First-principles data

Sn$_2$SeS$_3$ [R-3m, #166], +2.4% biaxial strain in the (0001) plane, other dimensions held | r2SCAN | mean distance to the nearest neighbour 2.619 Å | shortest distance from Sn to its first shell of neighbours 2.592 Å | longest distance from Sn to its first shell of neighbours 2.730 Å
Cu$_6$SeS$_3$ [R3, #146] | r2SCAN | formation energy -0.21 eV per atom
Hf$_3$S$_3$Se$_2$Te [P3m1, #156] | optPBE-vdW | volume 25.6 Å³ per atom
Ag2HgSnS4 [I-42m] | r2SCAN | electron effective mass 0.07 electron masses
Mg2La2Ag2Si3Ge [C2] | HISS | computed band gap 0.00 eV
Ir2NiGa [P4/mmm] | PET-OMat-S (machine-learned potential) | bulk modulus 234 GPa
ReAlSn [P4/nmm, #129] | PBEsol | shear modulus (Hill average) 110.6 GPa | Young's modulus (Hill average) 271.5 GPa | elastic constant C11 284.6 GPa | elastic constant C12 119.3 GPa | elastic constant C13 113.0 GPa | elastic constant C33 239.0 GPa
h-TiAl$_2$ | EAM (force field) (remark: without LO-TO splitting) | highest zone-center phonon 399 cm⁻¹